Computed values

With HSE06 on r2SCAN+rVV10 geometries, we obtain for wurtzite-structure Al0.75Sc0.25N with 16.7% of its cation sites occupied by Y ((0001) film, ε_xx = ε_yy = -1%, single SQS cell (Al28Sc12Y8N48), lowest unconstrained switching pathway found, 48 f.u. switched) (remark: not checked against measurements) a ferroelectric switching barrier of 46.6 meV per formula unit.
Calculations on random vacancies on the Ni sublattice of trigonal Ni2Al3 (P-3m1, trigonal) (6.0 defects per 100 lattice sites, i.e. 15% of the Ni sublattice) with DFT (PBEsol) yield a smallest nearest-neighbour separation between nickel atoms of 2.64 Å, a closest Ni···Al contact of 2.36 Å and a smallest nearest-neighbour separation between aluminum atoms of 2.64 Å.
Calculations on the 10 O atoms (those within 4 Å of the defect) at an O vacancy holding one H (charge -1; as H on metal; the missing O was bonded to 3 In; nearest metals In at 2.0 Å, In at 2.6 Å, In at 2.9 Å, Zn at 3.1 Å and In at 3.6 Å) in InGaZnO4 in a low-density amorphous state at 4.75 g/cm³ with DFT (r2SCAN) (remark: not checked against measurements; a learned potential made the glass; metals trap two of the electrons, and in HSE06 such forms are almost never as stable as charge +1; without the cell's charged background, about 0.2 eV higher per unit of positive charge) yield a mean initial-state O 1s core-level shift (CLS) in binding energy vs. the same atoms without the defect of 0.17 eV.
With r2SCAN-D4//ωB97X-D3(BJ), we obtain for the gas-phase dissociation V(NEtMe)2 → V(NEtMe) + NEtMe (remark: not checked against measurements) a bond strength (BDE, 0 K) of 3.01 eV.